Calculated properties

## Ruddlesden-Popper-type Sr5Zr4O13, fully relaxed, space group Cmc2_1, axes of the ideal Ruddlesden-Popper cell with a ≤ b
PBEsol on r²SCAN+rVV10 geometries results
remark: not checked against measurements
mean Born dynamical charge of strontium in the a direction: 2.45 e
average Sr Born charge Z* parallel to b: 2.45 e
mean cc component of the Born effective charge tensor of Sr: 2.56 e
mean Born dynamical charge of zirconium in the a direction: 5.89 e
average Zr Born charge Z* parallel to b: 5.89 e
mean cc component of the Born effective charge tensor of Zr: 5.60 e

## SrZrO3 (perovskite, 8 f.u.) with Sc-for-Zr substitution (×1) and interstitial H (×1), lowest-energy configuration found, zero stress, space group P1, pseudocubic axes with a ≤ b ≤ c
PBEsol on r²SCAN+rVV10 geometries results
remark: not checked against measurements
mean Born dynamical charge of strontium in the a direction: 2.51 e
average Sr Born charge Z* parallel to b: 2.49 e
mean cc component of the Born effective charge tensor of Sr: 2.46 e
mean Born dynamical charge of zirconium in the a direction: 5.86 e
average Zr Born charge Z* parallel to b: 5.89 e
mean cc component of the Born effective charge tensor of Zr: 5.77 e

## Ruddlesden-Popper Sr4Ti3O10 with Sr-site Ba substitution (x = 1/2 per formula unit), stress-free, space group Amm2, the ideal Ruddlesden-Popper cell's axes a ≤ b
PBEsol on r²SCAN+rVV10 geometries results
remark: not checked against measurements
mean Born dynamical charge of strontium in the a direction: 2.46 e
average Sr Born charge Z* parallel to b: 2.46 e
mean cc component of the Born effective charge tensor of Sr: 2.73 e
mean Born dynamical charge of barium in the a direction: 2.78 e
average Ba Born charge Z* parallel to b: 2.78 e
mean cc component of the Born effective charge tensor of Ba: 2.40 e